Computed values

1. Cu₄Pd₅ [I4/mmm], neutral copper-on-palladium antisite defect (Cu_Pd) (next to 6 Cu and 6 Pd), 27 atoms per supercell: DFT (PBEsol) density of states within about 0.4 eV of the Fermi level 0.887 states/eV per atom
2. OsScGe [P6̄2m], arsenic at the germanium position (As_Ge) (next to 6 Os and 3 Sc), on 1 of 9 sublattice sites: r2SCAN meta-GGA density of states within about 0.4 eV of the Fermi level 0.305 states/eV per atom
3. MoTa₂Zr₂C₅ [Cm], boron at the carbon position (B_C) (next to 6 Ta), on 1 of 15 sublattice sites: HSE06 hybrid DFT density of states within about 0.4 eV of the Fermi level 0.228 states/eV per atom
4. TiNbCN [C2/m], Sn substituting for Ti (next to 5 C and 1 N), 1 in 12: r2SCAN+rVV10 density of states within about 0.4 eV of the Fermi level 0.346 states/eV per atom
5. CrZrGe [P31m], neutral zirconium vacancy (V_Zr), 27 atoms per supercell: r2SCAN+rVV10 density of states within about 0.4 eV of the Fermi level 0.583 states/eV per atom, spin polarisation near the Fermi level -19.14 %, net spin moment of the cell 21.82 μB, largest spin moment on one atom 3.034 μB
6. In₂Ca₂SrGe [Cmcm]: optB88-vdW density of states within about 0.4 eV of the Fermi level 0.508 states/eV per atom
7. Mo5B2P [I4/mcm]: DFT (PBEsol) density of states within about 0.4 eV of the Fermi level 0.641 states/eV per atom, shear modulus (Hill average) 131.5 GPa, Young's modulus (Hill average) 344.0 GPa, elastic constant C11 492.4 GPa, elastic constant C12 186.2 GPa, elastic constant C13 238.1 GPa
8. Nb₂TaHfS₈, tellurium at the sulfur position (Te_S) (next to 2 Nb and 1 Ta) in a sheet, on 1 of 24 sublattice sites: DFT (PBEsol) density of states within about 0.4 eV of the Fermi level 0.364 states/eV per atom